When the Fe-In compound Fe₃In in P6₃/mmc (moments aligned ↑↑↓) is calculated with DFT-PBEsol, the density of states within about 0.2 eV of the Fermi level is 1.466 states/eV per atom, the spin polarisation near the Fermi level is 14.25 %, the largest spin moment on one atom is 2.299 μB and the energy relative to the parallel start is 260.0 meV per Fe atom.

When TiSe (titanium selenide) in P6₃/mmc is calculated with v2-sregTM, the density of states within about 0.2 eV of the Fermi level is 0.538 states/eV per atom.

We ran DFT-r2SCAN on the Y-Zn-Al compound YZnAl₄ in F4̄3m and found that its density of states within about 0.2 eV of the Fermi level is 0.628 states/eV per atom.

When SrAg3Al2 in P6/mmm (-1.5% uniaxial strain along [0001]) is calculated with DFT-r2SCAN, the density of states within about 0.2 eV of the Fermi level is 0.468 states/eV per atom and the uniaxial stress, positive in tension is -1.617 GPa.